Calculated properties

- (0001) surface of β-Si3N4 with NH2 and NH coverages of 6.0 and 6.0 nm⁻², C atom (in C6H14O3V; bonded to H, O and 2 C; one of 2 alike) of the adsorbed product of the step N-H* + VO(OiPr)3 → N-VO(OiPr)2* + iPrOH, surface coverage 0.67 nm⁻²: r²SCAN on r²SCAN+rVV10 geometries (remark: the product may have lower forms) ground-state Bader charge of C 0.52 e, final-state partial charge on C from Bader analysis, including the charge of the core hole -0.56 e, screening electrons gained by the adsorbate with the core hole (Bader count, which overstates charge transfer) 0.15, range of initial-state C 1s core-level shifts among like atoms (max − min) 0.11 eV
- clean MgO(100) slab, C atom (bonded to 3 F and C; C-F 1.32 to 1.37 Å, C-C 1.54 Å) of intact adsorbed hexafluoroacetylacetone (enol), surface coverage 0.71 nm⁻²: r²SCAN on r²SCAN+rVV10 geometries (remark: at best metastable, as a reacted form is lower; a bond of the surface opens) ground-state Bader charge of C 1.78 e
- Ru(0001), with a full layer of H in fcc hollows, C atom (in a molecule with no bond to the surface; bonded to 3 H and In; one of 3 alike) of intact adsorbed InMe3, coverage 0.99 per nm²: r²SCAN on r²SCAN+rVV10 geometries ground-state Bader charge of C -0.41 e, final-state partial charge on C from Bader analysis, including the charge of the core hole -1.20 e, screening electrons gained by the adsorbate with the core hole (Bader count, which overstates charge transfer) 0.28
- clean (001) face of HfO2 in the monoclinic phase, C atom (bonded to 3 H and N; C-N 1.46 Å; one of 2 alike) of intact adsorbed SiMe2(NMe2)2, surface coverage 0.95 nm⁻²: r²SCAN on r²SCAN+rVV10 geometries (remark: the surface is metastable, as it has a lower form; a bond of the surface opens) ground-state Bader charge of C 0.34 e, final-state partial charge on C from Bader analysis, including the charge of the core hole -0.72 e, screening electrons gained by the adsorbate with the core hole (Bader count, which overstates charge transfer) 0.08, range of initial-state C 1s core-level shifts among like atoms (max − min) 0.08 eV
- W(110) (clean surface), C atom (bonded to H, 2 C and Ru; one of 4 alike) of intact adsorbed Ru(EtCp)2, surface coverage 0.88 nm⁻²: r²SCAN on r²SCAN+rVV10 geometries (remark: partly dissociated, with a bond stretched by over 18%; a charge-transfer final state, so the main line may lie higher) final-state partial charge on C from Bader analysis, including the charge of the core hole -1.26 e, screening electrons gained by the adsorbate with the core hole (Bader count, which overstates charge transfer) 0.83
- Mo(110) (clean surface), C atom (bonded to 3 H and C; C-C 1.52 Å) of intact adsorbed Ru(EtCp)2, surface coverage 0.89 nm⁻²: r²SCAN on r²SCAN+rVV10 geometries (remark: partly dissociated, with a bond stretched by over 18%) ground-state Bader charge of C 0.00 e, final-state partial charge on C from Bader analysis, including the charge of the core hole -1.13 e, screening electrons gained by the adsorbate with the core hole (Bader count, which overstates charge transfer) 0.59
- hydroxylated hexagonal La2O3(0001), with 10.0 OH per nm², C atom (bonded to O and 2 C) of intact adsorbed acetylacetone (enol), coverage 0.83 per nm²: r²SCAN on r²SCAN+rVV10 geometries (remark: one of several forms of this termination; the surface is metastable, as it has a lower form; at best metastable, as a reacted form is lower; a bond of the surface opens) ground-state Bader charge of C 0.57 e
- clean (-111) face of ZrO2 in the monoclinic phase, C atom (bonded to 3 H and C; one of 4 alike) of intact adsorbed SiH3(NiPr2), surface coverage 0.75 nm⁻²: r²SCAN on r²SCAN+rVV10 geometries ground-state Bader charge of C -0.01 e, final-state partial charge on C from Bader analysis, including the charge of the core hole -1.10 e, screening electrons gained by the adsorbate with the core hole (Bader count, which overstates charge transfer) 0.15, range of initial-state C 1s core-level shifts among like atoms (max − min) 0.16 eV
- α-cristobalite SiO2(101) surface with 4.9 single silanol groups per nm², C atom (in C2H6Ga; bonded to 3 H and C) of the adsorbed product of the step O-GaEt2* → O-GaHEt* + CH2=CH2 (earlier: GaEt3 binds at O-H and loses Et as C2H6), surface coverage 0.61 nm⁻²: r²SCAN on r²SCAN+rVV10 geometries (remark: the product may have lower forms) ground-state Bader charge of C 0.12 e, final-state partial charge on C from Bader analysis, including the charge of the core hole -1.07 e, screening electrons gained by the adsorbate with the core hole (Bader count, which overstates charge transfer) 0.08
- clean Cu2O(111) slab, C atom (in CH3; bonded to 3 H, and to O of the surface; one of 2 alike) of reacted AlMe3 (split into CH3Al (on O), CH3 (on O) and CH3CuO (with CuO from the slab, with no bond to the surface)), surface coverage 0.81 nm⁻²: r²SCAN on r²SCAN+rVV10 geometries (remark: another termination may be more stable; the surface is metastable, as it has a lower form; includes a rearrangement of the slab; other products may be lower; less sure, as electrons probably drifted into a level that the hole pulls down) final-state partial charge on C from Bader analysis, including the charge of the core hole -0.59 e, screening electrons gained by the adsorbate with the core hole (Bader count, which overstates charge transfer) 0.62
- Si(100)-(2×1), with one Cl on each dimer atom, C atom (in C4H11O3P; bonded to 2 H and 2 C; C-C 1.53 Å) of reacted BuPO3H2 (bonded to the surface, from which Cl came loose), coverage 0.42 per nm²: r²SCAN on r²SCAN+rVV10 geometries (remark: other products may be lower) ground-state Bader charge of C 0.04 e, final-state partial charge on C from Bader analysis, including the charge of the core hole -1.03 e, screening electrons gained by the adsorbate with the core hole (Bader count, which overstates charge transfer) 0.10
- clean (010) face of orthorhombic NiSi (Pnma, shortest axis b), C atom (bonded to H, O and 2 C; one of 4 alike) of intact adsorbed Ti(OiPr)4, surface coverage 0.44 nm⁻²: r²SCAN on r²SCAN+rVV10 geometries (remark: the thin slab distorts; the surface is metastable, as it has a lower form; partly dissociated, with a bond stretched by over 18%) ground-state Bader charge of C 0.44 e, final-state partial charge on C from Bader analysis, including the charge of the core hole -0.64 e, screening electrons gained by the adsorbate with the core hole (Bader count, which overstates charge transfer) 0.50, range of initial-state C 1s core-level shifts among like atoms (max − min) 0.39 eV
- hydroxylated α-Al2O3 (0001) facet with bridge-bonded OH at a surface concentration of 15.3/nm², C atom (bonded to O and 2 C; one of 6 alike) of intact adsorbed In(acac)3, surface coverage 0.73 nm⁻²: r²SCAN on r²SCAN+rVV10 geometries (remark: less sure, as electrons probably drifted into a level that the hole pulls down) final-state partial charge on C from Bader analysis, including the charge of the core hole -0.35 e, screening electrons gained by the adsorbate with the core hole (Bader count, which overstates charge transfer) 0.13
- 4H-CSi, (O_i–Mg_Si) defect complex, 4H phase, q = -2, Si and C lattice sites with 4 Si–C distances of 1.88–1.89 Å and 4 C–Si distances of 1.88–1.90 Å, respectively: r2SCAN QTAIM charge of a single C atom 1.6 Å away from the defect centre -1.46 e, C Bader charge (mean of 2 atoms, 2.3 Å from defect centre) -2.74 e, QTAIM charge of a single Si atom 2.5 Å away from the defect centre 2.86 e, Si Bader charge (mean of 3 atoms, 2.8 Å from defect centre) 2.75 e, QTAIM charge of a single C atom 2.8 Å away from the defect centre -2.76 e, QTAIM charge of a single Si atom 2.9 Å away from the defect centre 2.74 e
- Cu(100) (clean surface), C atom (in C5O5W; bonded to O and W) of reacted W(CO)6 (split into C5O5W (on Cu) and CO (on Cu)), surface coverage 0.99 nm⁻²: r²SCAN on r²SCAN+rVV10 geometries (remark: other products may be lower; a charge-transfer final state, so the main line may lie higher) final-state partial charge on C from Bader analysis, including the charge of the core hole 0.23 e, screening electrons gained by the adsorbate with the core hole (Bader count, which overstates charge transfer) 0.85
- bare θ-TaN(0001), ending in Ta, C atom (in C2H3O; bonded to 3 H and C) of reacted acetic acid (split into C2H3O (on Ta), O (on Ta) and H (on Ta)), coverage 1.12 per nm²: r²SCAN on r²SCAN+rVV10 geometries (remark: the surface is metastable, as it has a lower form; other products may be lower) ground-state Bader charge of C 0.01 e, final-state partial charge on C from Bader analysis, including the charge of the core hole -1.09 e, screening electrons gained by the adsorbate with the core hole (Bader count, which overstates charge transfer) 0.55